transition-state theory on r²SCAN+rVV10 (no better than guessing on published processes) gives the initial uptake of ZrCl4 after the inhibitor (dimethylamino)trimethylsilane (100 Pa; a layer with a one-molecule gap in each cell wherever it stays) on clean TiN(100) vs. a-SiO2 with 4.1 OH/nm² (precursor gas at 10 Pa) (remark: this method missed its lab check on sticking probabilities; first steps on ideal surfaces, not a film's selectivity; one patch of a glass that a learned potential made; the slab has a lower form; this approach missed its lab check on selectivity; uptake on SiO2 may be too high; uptake on TiN(100) may be too high) a log10 of the uptake rate on TiN(100) over that on SiO2 (150 °C) of 1.4 and a log10 of the uptake rate on TiN(100) over that on SiO2 (250 °C) of 1.9.